First-principles data

Within PBE0-D3(BJ)/SMD//B3LYP-D4 with no outer waters, the uptake of one C<sub>4</sub>H<sub>4</sub>O<sub>4</sub> molecule by [TaO(OH)<sub>3</sub>(H<sub>2</sub>O)<sub>2</sub>](aq) to produce [Ta(C<sub>4</sub>H<sub>2</sub>O<sub>4</sub>)(OH)<sub>3</sub>(H<sub>2</sub>O)](aq) with loss of 2 H<sub>2</sub>O (ligand, in any protonation state: maleate) (remark: not checked against measurements, and ωB97M-V/SMD's mean absolute error on binding constants is 8.1 log units) is found to have a log K at 25 °C of 7.4.

Within r2SCAN-D4/SMD//B3LYP-D4 with 12 explicit outer waters, the aqueous equilibrium [SiO2(OH)2]²⁻ + C2H5NO2 + H2O ⇌ [Si(C2H4NO2)(OH)5]²⁻ (ligand, in any protonation state: glycinate) (remark: not checked against measurements, and ωB97M-V/SMD's mean absolute error on binding constants is 1.8 log units) is found to have a log K at 25 °C of -10.7.

the conversion of [Sb(OH)<sub>3</sub>] to [Sb(C<sub>2</sub>O<sub>4</sub>)(OH)(H<sub>2</sub>O)] in water with uptake of C<sub>2</sub>H<sub>2</sub>O<sub>4</sub> and release of H<sub>2</sub>O (ligand, in any protonation state: oxalate) was studied in PBE0-D3(BJ)/SMD//B3LYP-D4 with 12 explicit outer waters (remark: not checked against measurements, and ωB97M-V/SMD's mean absolute error on binding constants is 1.8 log units), where its log K at 25 °C equals 5.6.

the aqueous equilibrium [WO2F2(OH)(H2O)]⁻ + HF ⇌ [WO2F3(H2O)]⁻ + H2O was studied in DLPNO-CCSD(T)/CBS//B3LYP-D4 plus ωB97M-V/SMD solvation with no outer waters (remark: not checked against measurements, and ωB97M-V/SMD's mean absolute error on binding constants is 8.1 log units), where its log K at 25 °C equals 6.2.

the conversion of [HfF<sub>3</sub>(OH)(H<sub>2</sub>O)<sub>2</sub>] to [HfF<sub>4</sub>(H<sub>2</sub>O)<sub>2</sub>] in water with uptake of HF and release of H<sub>2</sub>O was studied in ωB97M-V/SMD//B3LYP-D4 with 12 explicit outer waters (remark: not checked against measurements, and ωB97M-V/SMD's mean absolute error on binding constants is 1.8 log units), where its log K at 25 °C equals 4.4 and its standard Gibbs free energy change for the reaction at 25 °C equals -25.3 kJ mol⁻¹.

Within ωB97M-V/C-PCM//B3LYP-D4 with no outer waters and a literature proton hydration energy, the aqueous equilibrium [Zr(OH)2(H2O)6]²⁺ + Cl⁻ + H⁺ ⇌ [ZrCl(OH)(H2O)6]²⁺ + H2O (remark: not checked against measurements, and ωB97M-V/SMD's mean absolute error on binding constants is 8.1 log units) is found to have a log K at 25 °C of 0.3.

the conversion of [WO<sub>2</sub>(OH)<sub>2</sub>(H<sub>2</sub>O)<sub>2</sub>] to [WO<sub>2</sub>(C<sub>2</sub>H<sub>4</sub>O<sub>2</sub>)(OH)<sub>2</sub>(H<sub>2</sub>O)] in water with uptake of C<sub>2</sub>H<sub>4</sub>O<sub>2</sub> and release of H<sub>2</sub>O (ligand, in any protonation state: acetate) was studied in r2SCAN-D4/SMD//B3LYP-D4 with no outer waters (remark: not checked against measurements, and ωB97M-V/SMD's mean absolute error on binding constants is 8.1 log units), where its log K at 25 °C equals 0.8.

Within r2SCAN-D4/SMD//B3LYP-D4 with no outer waters, the conversion of [SiO(H<sub>2</sub>SiO<sub>4</sub>)(OH)<sub>2</sub>]²⁻ and H<sub>4</sub>SiO<sub>4</sub> to [SiO(H<sub>2</sub>SiO<sub>4</sub>)(H<sub>3</sub>SiO<sub>4</sub>)(OH)]²⁻ and H<sub>2</sub>O in the aqueous phase (ligand, in any protonation state: silicate) (remark: not checked against measurements, and ωB97M-V/SMD's mean absolute error on binding constants is 8.1 log units) is found to have a log K at 25 °C of 8.1.

WO<sub>2</sub>Cl(OH)<sub>2</sub>(H<sub>2</sub>O)- + Cl- + H+ = WO<sub>2</sub>Cl<sub>2</sub>(OH)(H<sub>2</sub>O)- + H<sub>2</sub>O (aqueous) was studied in r2SCAN-D4/SMD//B3LYP-D4 with no outer waters and a literature proton hydration energy (remark: not checked against measurements, and ωB97M-V/SMD's mean absolute error on binding constants is 8.1 log units), where its log K at 25 °C equals 4.7.

the aqueous equilibrium [TeF(OH)3(H2O)] + HF ⇌ [TeF2(OH)2] + 2 H2O was studied in DLPNO-CCSD(T)/CBS//B3LYP-D4 plus ωB97M-V/SMD solvation with no outer waters (remark: not checked against measurements, and ωB97M-V/SMD's mean absolute error on binding constants is 8.1 log units), where its log K at 25 °C equals 8.2.

Within r2SCAN-D4/SMD//B3LYP-D4 with no outer waters, the formation of [WO(O<sub>2</sub>)<sub>3</sub>]²⁻ and 2 H<sub>2</sub>O from [WO(O<sub>2</sub>)<sub>2</sub>(OH)<sub>2</sub>]²⁻ and H<sub>2</sub>O<sub>2</sub> in aqueous solution (ligand, in any protonation state: peroxide) (remark: not checked against measurements, and ωB97M-V/SMD's mean absolute error on binding constants is 8.1 log units) is found to have a log K at 25 °C of 6.2.

the ligand exchange [Ti(OH)<sub>4</sub>(H<sub>2</sub>O)<sub>2</sub>] + Cl⁻ + H⁺ ⇌ [TiCl(OH)<sub>3</sub>(H<sub>2</sub>O)<sub>2</sub>] + H<sub>2</sub>O in water was studied in ωB97M-V/SMD//B3LYP-D4 with 12 explicit outer waters (remark: not checked against measurements, and ωB97M-V/SMD's mean absolute error on binding constants is 1.8 log units), where its log K at 25 °C equals 2.2 and its standard Gibbs free energy change for the reaction at 25 °C equals -12.3 kJ mol⁻¹.

the aqueous equilibrium [ReO2F3(HF)] + HF ⇌ [ReOF5(H2O)] was studied in PBE0-D3(BJ)/SMD//B3LYP-D4 with no outer waters (remark: not checked against measurements, and ωB97M-V/SMD's mean absolute error on binding constants is 8.1 log units), where its log K at 25 °C equals -15.1.

the conversion of [TaO(OH)<sub>3</sub>(H<sub>2</sub>O)<sub>2</sub>] to [TaO(C<sub>3</sub>H<sub>7</sub>NO<sub>2</sub>)(OH)<sub>3</sub>(H<sub>2</sub>O)] in water with uptake of C<sub>3</sub>H<sub>7</sub>NO<sub>2</sub> and release of H<sub>2</sub>O (ligand, in any protonation state: L-alaninate) was studied in ωB97M-V/C-PCM//B3LYP-D4 with no outer waters (remark: not checked against measurements, and ωB97M-V/SMD's mean absolute error on binding constants is 8.1 log units), where its log K at 25 °C equals 6.4.

the formation of [Hf(C<sub>3</sub>H<sub>2</sub>O<sub>4</sub>)(H<sub>2</sub>O)<sub>6</sub>]²⁺ from [Hf(OH)<sub>2</sub>(H<sub>2</sub>O)<sub>6</sub>]²⁺ and C<sub>3</sub>H<sub>4</sub>O<sub>4</sub> with release of 2 H<sub>2</sub>O in aqueous solution (ligand, in any protonation state: malonate) was studied in LC-ωPBE-D3(BJ)/SMD//B3LYP-D4 with no outer waters (remark: not checked against measurements, and ωB97M-V/SMD's mean absolute error on binding constants is 8.1 log units), where its log K at 25 °C equals 7.9.

the aqueous equilibrium [MoO3(OH)]⁻ + C6H5NO2 ⇌ [MoO3(C6H4NO2)(H2O)]⁻ (ligand, in any protonation state: picolinate) was studied in r2SCAN-D4/SMD//B3LYP-D4 with no outer waters (remark: not checked against measurements, and ωB97M-V/SMD's mean absolute error on binding constants is 8.1 log units), where its log K at 25 °C equals 1.2.

Within PBE0-D3(BJ)/SMD//B3LYP-D4 with 12 explicit outer waters, the conversion of [As(OH)<sub>3</sub>] to [As(H<sub>2</sub>PO<sub>4</sub>)(OH)<sub>2</sub>] in water with uptake of H<sub>3</sub>PO<sub>4</sub> and release of H<sub>2</sub>O (ligand, in any protonation state: phosphate) (remark: not checked against measurements, and ωB97M-V/SMD's mean absolute error on binding constants is 1.8 log units; a structure keeps a stray imaginary mode) is found to have a log K at 25 °C of -4.2.

the reaction [WO<sub>2</sub>F(OH)<sub>2</sub>(H<sub>2</sub>O)]⁻ + HF ⇌ [WO<sub>2</sub>F<sub>2</sub>(OH)(H<sub>2</sub>O)]⁻ + H<sub>2</sub>O in aqueous solution was studied in ωB97M-V/SMD//B3LYP-D4 with no outer waters (remark: not checked against measurements, and ωB97M-V/SMD's mean absolute error on binding constants is 8.1 log units), where its log K at 25 °C equals 8.3 and its standard Gibbs free energy change for the reaction at 25 °C equals -47.2 kJ mol⁻¹.

the reaction [WO<sub>3</sub>(OH)]⁻ + H<sub>4</sub>SiO<sub>4</sub> ⇌ [WO<sub>3</sub>(H<sub>3</sub>SiO<sub>4</sub>)]⁻ + H<sub>2</sub>O in aqueous solution (ligand, in any protonation state: silicate) was studied in PBE0-D3(BJ)/SMD//B3LYP-D4 with 12 explicit outer waters (remark: not checked against measurements, and ωB97M-V/SMD's mean absolute error on binding constants is 1.8 log units), where its log K at 25 °C equals 2.5.

the reaction [SiO(OH)<sub>3</sub>]⁻ + C<sub>2</sub>H<sub>6</sub>O<sub>2</sub> ⇌ [SiO(C<sub>2</sub>H<sub>5</sub>O<sub>2</sub>)(OH)<sub>2</sub>]⁻ + H<sub>2</sub>O in aqueous solution (ligand, in any protonation state: ethylene glycol) was studied in PBE0-D3(BJ)/SMD//B3LYP-D4 with no outer waters (remark: not checked against measurements, and ωB97M-V/SMD's mean absolute error on binding constants is 8.1 log units), where its log K at 25 °C equals 0.4.

Within ωB97M-V/SMD//B3LYP-D4 with no outer waters, the uptake of one C<sub>2</sub>H<sub>5</sub>NO<sub>2</sub> molecule by [TaO(OH)<sub>3</sub>(H<sub>2</sub>O)<sub>2</sub>](aq) to produce [TaO(C<sub>2</sub>H<sub>4</sub>NO<sub>2</sub>)(OH)<sub>2</sub>(H<sub>2</sub>O)](aq) with loss of 2 H<sub>2</sub>O (ligand, in any protonation state: glycinate) (remark: not checked against measurements, and ωB97M-V/SMD's mean absolute error on binding constants is 8.1 log units) is found to have a log K at 25 °C of 6.5 and a standard Gibbs free energy change for the reaction at 25 °C of -37.2 kJ mol⁻¹.

Within ωB97M-V/SMD//B3LYP-D4 with 12 explicit outer waters plus a DLPNO-CCSD(T) correction found without them, SbCl(OH)<sub>3</sub>- + Cl- + H+ = SbCl<sub>2</sub>(OH)<sub>2</sub>- + H<sub>2</sub>O (aqueous) (remark: not checked against measurements, and ωB97M-V/SMD's mean absolute error on binding constants is 1.8 log units) is found to have a log K at 25 °C of 3.5.

Within ωB97M-V/C-PCM//B3LYP-D4 with no outer waters, the aqueous equilibrium [Ti(OH)4(H2O)2] + C2H4O3 ⇌ [Ti(C2H3O3)(OH)3(H2O)] + 2 H2O (ligand, in any protonation state: glycolate) (remark: not checked against measurements, and ωB97M-V/SMD's mean absolute error on binding constants is 8.1 log units) is found to have a log K at 25 °C of 7.1.

Within r2SCAN-D4/SMD//B3LYP-D4 with 12 explicit outer waters, the formation of [Ge(C<sub>6</sub>H<sub>4</sub>O<sub>2</sub>)(OH)<sub>4</sub>]²⁻ and 2 H<sub>2</sub>O from [Ge(OH)<sub>6</sub>]²⁻ and C<sub>6</sub>H<sub>6</sub>O<sub>2</sub> in aqueous solution (ligand, in any protonation state: catecholate) (remark: not checked against measurements, and ωB97M-V/SMD's mean absolute error on binding constants is 1.8 log units) is found to have a log K at 25 °C of 10.1.